Computed values

crystal, case, theory, remark, result
bare In0.5Ga0.5As(110), "surface In atom (bonded to 3 As, and to Cl of the adsorbate; 0.5 Å below the adsorbate-free surface's top heavy atom) beside intact adsorbed HfCl4, coverage 0.69 per nm²", r2SCAN ΔSCF on r2SCAN+rVV10 geometries, "its lab check passed, but had no case like this; the alloy is an ordered stand-in", ΔBE(In 3d5/2) vs. the substrate peak 0.27 eV; In 3d5/2 initial-state shift vs. the substrate line 0.09 eV; final-state contribution to the In 3d5/2 core-level shift relative to the substrate peak 0.18 eV
clean bixbyite In2O3(111) surface, "surface In atom (bonded to 5 O, and to N of the adsorbate; 1.0 Å below the adsorbate-free surface's top heavy atom; one of 2 alike) beside intact adsorbed Hf(NMe2)4, adsorbed at an areal density of 0.56/nm²", PBEsol ΔSCF on r2SCAN+rVV10 geometries, "its lab check passed, but had no case like this", ΔBE(In 3d5/2) vs. the substrate peak 0.03 eV